crystal	space group	system	functional	remark	result
Hf6RhSn2	P-62m	Nb incorporated on the Hf sublattice (Nb_Hf) (13-fold site), site fraction 1/18	r2SCAN+rVV10	-	ΔE_sub 0.46 eV
SrAuP	Cmc2_1	-	r²SCAN	-	mh* (harmonic average over directions) 0.145 m0; isotropic shear modulus μ (Hill approximation) 22.51 GPa; Hill Young's modulus EH 57.92 GPa; Poisson's ratio (Hill) 0.287; vL (polycrystal) 3.282 km s⁻¹
Ta4AlC3 MAX phase	-	Ge incorporated on the C sublattice (Ge_C) (site 1 of 2), dopant: Ge, 16.7%	LDA	-	D(E) averaged from about 0.4 eV below to about 0.4 eV above EF 0.430 states/eV per atom
TaS2	R-3m	Na substituting for Ta, 1 in 8	r2SCAN+D3(BJ)	-	a-axis length 3.443 Å; unit-cell parameter c 35.22 Å; mean distance between the dopant and its 6 nearest neighbours 2.561 Å; atomic volume change ΔΩ/Ω0 2.514 %
Y2Sc2GaN5	R-3m	neutral N vacancy (next to 6 Y), 30-atom cell, from the pure elements	r²SCAN	-	energy of formation 4.24 eV
A15 V3Ir	Pm-3n	Mg incorporated on the vanadium sublattice (Mg_V), site fraction 1/24	r²SCAN	-	D(E) averaged from about 0.4 eV below to about 0.4 eV above EF 0.678 states/eV per atom
MgSc6HfN8	C2/m	neutral missing N atom (v_N) (next to 2 Hf and 4 Sc), 48-atom cell, μi = μi(pure element)	HSE06	doubtful: it includes the strain energy of another functional's geometry	energy of formation 3.93 eV
YScIrNi	F-43m	-	r²SCAN	-	D(E) averaged from about 0.4 eV below to about 0.4 eV above EF 0.537 states/eV per atom